Within scalar-relativistic r²SCAN, an isolated neutral O–F atom pair (spin-polarized (unrestricted), lowest state found) is found to have a ⟨S²⟩(R = 0.8 Å) of 0.75, a ⟨S²⟩(R = 0.9 Å) of 0.75, a ⟨S²⟩(R = 1 Å) of 0.75, a ⟨S²⟩(R = 1.1 Å) of 0.75 and a ⟨S²⟩(R = 1.2 Å) of 0.75.
the elementary step CH₂OH* + * → CHOH* + H* on CoSi₂(111) with Si termination was studied in harmonic transition-state theory on r²SCAN+rVV10//rev-vdW-DF2 (remark: the same calculation in rev-vdW-DF2 missed its lab check on barriers), where its log10 of the forward rate constant in s⁻¹ at 200 °C equals 10.2, its log10 of the forward rate constant in s⁻¹ at 300 °C equals 10.6, its log10 of the forward rate constant in s⁻¹ at 400 °C equals 10.9 and its log10 of the reverse rate constant in s⁻¹ at 300 °C, per site at unit coverages equals 9.4.